Q: What does r²SCAN give for the (001) surface plane of Y-Cu-Sn compound Y$_{3}$Cu$_{4}$Sn$_{4}$ in Immm (top layer a half-occupied layer of Y, then 2 Cu and, on the other side, top layer a half-occupied layer of Y, then YSn$_{2}$)?
A: The mean E$_{surf}$ is 1.29 J/m² and the mean tensile surface stress averaged over in-plane directions is 0.2 N/m.

Task: estimate the r²SCAN result for the (112) surface of Fe2CoAl in Immm (ending in Fe2CoAl over Fe2CoAl).
Answer: surface formation energy 2.26 J/m²

Task: estimate the r2SCAN with HSE06 band edges result for Si vacancy in HP2-SiS2 in P21/c (site 4e at 0.06 0.14 0.34, in the growth that favours it most).
Answer: formation energy at the VBM for charge state -4 15.63 eV

Task: estimate the r2SCAN+rVV10 with HSE06 band edges result for the H interstitial (H(i)) in rhombohedral SbSiTe3 in R-3 (under the most favorable growth conditions for the defect) (remark: further charges may be stable).
Answer: defect formation energy with E$_{F}$ halfway between the VBM and CBM 1.24 eV

Task: estimate the r²SCAN result for the (100) surface of Rh2S3 in Pbcn (ending in S over Rh, from the bulk band edges).
Answer: EA 4.86 eV

Q: What does r2SCAN with HSE06 band edges give for GaPSeS3 in P1?
A: The Fermi-level limit for hole doping measured upward from the top of the valence band is 0.26 eV and the n-type doping limit below the CBM is 0.64 eV.

Q: What does r2SCAN with HSE06 band edges give for Co replacing In (Co$_{In}$) in calcium ferrite-type In$_{2}$O$_{4}$Sr (4c position, (x, y, z) = (0.08, 0.25, 0.89), growth chemical potentials minimizing the defect's E$_{form}$) (remark: further charges may be stable)?
A: The defect formation energy with E$_{F}$ halfway between the VBM and CBM is 1.06 eV.

In experiments on SnO (P4/nmm), the electron affinity is 3.8 eV (printed film about 4 nm thick, UPS).
Task: estimate the HSE result for the (110) surface plane of SnO (tin oxide) in Cmce (top layer O, then Sn, pattern: 2 of 2 that end so, from the bulk band edges).
Answer: EA 3.23 eV

Task: estimate the r²SCAN result for a substitutionally disordered alloy of Ta$_{0.767}$V$_{0.233}$B in Cmcm.
Answer: formation enthalpy -0.86 eV atom⁻¹

Q: What does r2SCAN+rVV10 give for KPrS$_{4}$Si(10$\bar{1}$) in P2$_{1}$ (top layer Pr, then S) (remark: 4f levels left out)?
A: The position of filled surface states above the valence band edge is 0.42 eV and the azimuthally averaged tensile surface stress is -0.1 N/m.

Q: What does DD-RSH-CAM give for a vacancy on the N sublattice (V$_{N}$) in Mg$_{2}$TaN$_{3}$ (magnesium tantalum nitride) in C2/m (8j site at (0.25, 0.17, 0.27)) (remark: further charges may be stable)?
A: The (3+/2+) charge transition level above the VBM is 1.34 eV, the (3+/2+) charge transition level below the CBM is 1.06 eV, the (2+/+) charge transition level above the VBM is 1.81 eV, the (2+/+) charge transition level below the CBM is 0.59 eV, the (+/0) charge transition level above the VBM is 2.39 eV and the (+/0) charge transition level below the CBM is 0.00 eV.

Task: estimate the r²SCAN result for the (01-15) surface of AuCrS2 in R-3m (outermost layer half a layer of Au, subsurface S, from the bulk band edges).
Answer: ionization energy 5.71 eV